Calculated properties

[LAK on r²SCAN geometries] amorphous InGaZnO4 of low density (4.75 g/cm³), Ga atom (neighbours O at 1.82, 1.84, 1.85 and 1.89 Å; nearest metal Zn at 2.71 Å; 4.13 Å from the defect) at an O vacancy (charge +1; the missing O was bonded to 2 In, 1 Ga and 1 Zn; nearest metals Ga at 1.9 Å, Zn at 2.4 Å, In at 2.7 Å, In at 2.8 Å and Zn at 3.4 Å) (remark: not checked against measurements; a learned potential made the glass; the isotropic part lacks core polarization; this form is never the stable one in HSE06): isotropic average Tr(A)/3 of the ⁶⁹Ga hyperfine tensor = 41.4 MHz, ⁶⁹Ga principal HFCC (smallest in magnitude) = 38.6 MHz, intermediate-magnitude principal value of the ⁶⁹Ga hyperfine tensor = 39.1 MHz, gallium-69 principal hyperfine parameter A of largest magnitude = 46.4 MHz
[HSE06 on r²SCAN geometries] Ga2O3 (amorphous), Ga atom (neighbours O at 1.91, 1.94, 1.94, 2.00 and 2.08 Å; nearest metal Ga at 2.84 Å; 5.34 Å from the defect) at interstitial H (charge 0; as a hydroxyl; nearest metals Ga at 2.2 Å, Ga at 2.6 Å, Ga at 2.7 Å, Ga at 2.7 Å and Ga at 2.7 Å) (remark: not checked against measurements; a learned potential made the glass; this method's Ga and In couplings were 30 to 70% too small in two measured radicals; the isotropic part lacks core polarization; this form is never the stable one in HSE06): isotropic average Tr(A)/3 of the ⁶⁹Ga hyperfine tensor = 76.6 MHz, ⁶⁹Ga principal HFCC (smallest in magnitude) = 74.0 MHz, intermediate-magnitude principal value of the ⁶⁹Ga hyperfine tensor = 74.4 MHz, gallium-69 principal hyperfine parameter A of largest magnitude = 81.3 MHz